{"formula": "Lu4PdAuCu2", "sg": "Pm", "xc": "vdW-DF-cx", "remark": "doubtful: it includes the strain energy of another functional's geometry", "energy of formation [eV/atom]": -0.57}
{"formula": "Sc6Pd2Ga3Sn", "sg": "I4mm", "xc": "DFT-HSE06", "energy of formation [eV/atom]": -0.76}
{"formula": "ZrClBr2", "sg": "Cmcm", "xc": "r2SCAN+rVV10", "remark": "doubtful: it includes the strain energy of another functional's geometry", "energy of formation [eV/atom]": -1.91}
{"formula": "Ti3Rh2Pt2", "sg": "C2/m", "xc": "BLYP", "remark": "doubtful: it includes the strain energy of another functional's geometry", "energy of formation [eV/atom]": -0.82}